Task: estimate the ωB97M-V//r2SCAN+rVV10 result for the reaction O-H* + (O)2Zr(NMe2)2* → (O)3Zr(NMe2)* + HNMe2 (later ligand exchange; following O-H* + Zr(NMe2)4 → O-Zr(NMe2)3* + HNMe2 and then O-H* + O-Zr(NMe2)3* → (O)2Zr(NMe2)2* + HNMe2; the grafted Zr is bonded to two O of the surface) on amorphous SiO2 with 4.1 OH/nm² (periodic surface cell, 1.45 nm²) (remark: r2SCAN+rVV10 missed its lab check on barriers; may be largely strain; no saddle was found; one patch of a glass that a learned potential made).
Answer: overall reaction barrier, maximum energy rise from any state to a subsequent state, including product desorption 1.06 eV

Task: estimate the r2SCAN+rVV10 result for the etch step *MoBr2 + *Br → MoBr3(g) (the Mo is an adatom, and takes Br from the terrace) on Mo(110) + 3.6 Br nm⁻² (terrace) (1.12 nm^2 surface supercell) (remark: not checked against measurements; a higher saddle may lie on the way; a lower path may exist; other bonds change too; the open-shell product is less sure).
Answer: overall activation energy with desorption included, taken as the largest climb from any state to a later one 6.35 eV

Q: What does HSE06-D3(BJ)//r2SCAN+rVV10 with a ωB97M-V cluster correction give for the etch step (*Si)(*SiH)2SiH + HBr(g) → (*Si)(*SiH)2SiBr + H2(g) (HBr replacing H) on Si(110):H (1 H per top Si) (supercell cross-section 1.25 nm²) (remark: r2SCAN+rVV10 missed its lab check on barriers; includes a rearrangement after desorption)?
A: The effective barrier (largest energy rise from an earlier to a later state along the pathway, including desorption) is 1.38 eV.

Q: What does r2SCAN+rVV10 give for the reaction O-H* + O-AlCl2* → (O)2AlCl* + HCl (later ligand exchange; following O-H* + AlCl3 → O-AlCl2* + HCl; the grafted Al is bonded to one O and one OH of the surface) on amorphous InGaZnO4 with 6.9 OH/nm² (periodic surface cell, 1.16 nm²) (remark: this method missed its lab check on barriers; may be largely strain; one patch of a glass that a learned potential made; other bonds change too; the products lie above the transition state; the saddle covers only part of the step)?
A: The overall reaction barrier, maximum energy rise from any state to a subsequent state, including product desorption is 1.85 eV.